DFT results

We ran HISS on a (11-20) slab of MgCdS<sub>2</sub> [#160] (slab thickness = 10.2 Å) and found that its EA is 3.4 eV. We ran HSE06 on a (010) slab of La<sub>6</sub>GeSe<sub>5</sub> [#12] (slab thickness = 19.3 Å) (remark: doubtful: it includes the strain energy of another functional's geometry) and found that its surface formation energy is 0.8 J m⁻². We ran LDA on ilmenite-type sodium manganese trichloride and found that its largest local magnetic moment (spin contribution) is 4.284 μB. When a (10-10) film of Y6GaAs2 (about 14 Å thick (on the ordered crystal's own axes), with La for the outermost Y) is calculated with HSE06, the work function φ is 2.7 eV. We ran GGA-PBEsol on a neutral v<sub>Ga</sub> center (site 4 of 4) in Ga<sub>2</sub>AlP<sub>3</sub> [#8] (36 atoms/cell) (remark: doubtful: the moment doesn't fit the electron count, so bands are partly filled on this k-mesh) and found that its computed largest eigenvalue gap in the neighborhood of the Fermi level is 1.196 eV and its computed ε(lowest unoccupied) − ε(highest occupied) is 0.000 eV. When HfWTi2O8 [Cmmm] is calculated with HISS (remark: doubtful), the computed direct band gap is 0.579 eV. We ran GGA-PBEsol on the (110) surface of VCr [Imma] (7.0 Å film) and found that its surface formation energy is 3.5 J m⁻². We ran HSE06 on an O<sub>N</sub> center (site 8 of 8) in ScIn<sub>3</sub>Ga<sub>4</sub>N<sub>8</sub> [#6] (sublattice concentration 1/16) and found that its computed largest eigenvalue gap in the neighborhood of the Fermi level is 1.199 eV and its computed ε(lowest unoccupied) − ε(highest occupied) is 0.000 eV. We ran EAM (force field) on FeNi5 [Pmmm] and found that its volume per atom is 11 Å³ per atom. We ran HSE06 on Cd<sub>2</sub>HgC<sub>3</sub>N<sub>6</sub> [#12] (remark: doubtful: the cell and its end members may not have kept one structure) and found that its mixing enthalpy with respect to R-3m CdCN<sub>2</sub> and R-3m HgCN<sub>2</sub> is -0.228 meV/atom. We ran HSE06 on a (0001) slab of MgPt<sub>3</sub>Ga<sub>3</sub> [#148] (slab thickness = 11.5 Å) (remark: doubtful: it includes the strain energy of another functional's geometry) and found that its surface formation energy is 1.1 J m⁻². We ran GGA-PBEsol on a neutral v<sub>Ti</sub> center (site 1 of 3) in Ti<sub>5</sub>Ru<sub>2</sub>C<sub>3</sub> [#166] (supercell size: 40 atoms, reference: pure elements) and found that its energy of formation is 7.9 eV. We ran HSE06 on a neutral v<sub>Pt</sub> center in RhPtGe [#216] (supercell size: 24 atoms, reference: pure elements) (remark: doubtful: it includes the strain energy of another functional's geometry) and found that its energy of formation is 2.0 eV. We ran r²SCAN on a neutral As-on-Ga antisite (next to 1 As and 3 Sb) in In3Ga3AsSb5 [Cm] (36-atom cell, from the pure elements) and found that its energy of formation is 1.6 eV. We ran GGA-PBEsol on a neutral v<sub>La</sub> center in LaRh<sub>2</sub>P<sub>2</sub> [#129] (supercell size: 40 atoms, reference: pure elements) (remark: doubtful: it relaxed to a cell whose proportions differ from the given one's by over 8%) and found that its energy of formation is 5.1 eV. We ran optB88-vdW on V<sub>3</sub>Cu [#65] and found that its electronic density of states near the Fermi level (within about 0.2 eV) is 0.929 states/eV per atom and its average v<sub>F</sub> is 3.242 10⁵ m/s. We ran SevenNet-l3i5 (machine-learned potential) on Ti<sub>3</sub>Ni<sub>5</sub> [#123] and found that its lowest optical-branch frequency at the BZ center (negative for an imaginary mode) is 76.47 1/cm. When the (010) surface of Bi2InS4I [C2/m] (7.9 Å film) is calculated with HISS+SOC, the computed VBM–CBM gap is 2.7 eV. When Hf<sub>2</sub>ZrNi<sub>4</sub>Si<sub>4</sub> [#12] is calculated with HSE06, the electronic density of states near the Fermi level (within about 0.4 eV) is 0.246 states/eV per atom. We ran SOGGA on a (11-20) slab of SrPtAl<sub>2</sub> [#166] (slab thickness = 10.8 Å) and found that its work function φ is 3.6 eV. When silver orthophosphate [#161] is calculated with HSE12s, the strong-absorption onset (α = 10 μm⁻¹) is 4.540 eV, the reflectance at 589 nm is 10.27 %, the refractive index at 589 nm is 1.943, the k (589 nm) is 0.000, the refractive index at 193 nm is 2.250 and the k (193 nm) is 0.512. In the lab, Ag3PO4 (cubic, H2_1 type) shows a refractive index of 1.975 (at 589 nm). When Sn substituting for As in In2Ga4As3Sb3 [P31m] (1 in 9) is calculated with GGA-PBEsol, the substitution energy is 1.1 eV. When BaPd4Ge4 [I4/m] is calculated with WC (remark: doubtful: it includes the strain energy of another functional's geometry), the formation energy from the elements is -0.5 eV per atom. We ran r²SCAN+rVV10 on the (010) surface of SrAgCrTe3 [P21/m] (8.4 Å film) and found that its ionisation energy is 4.7 eV.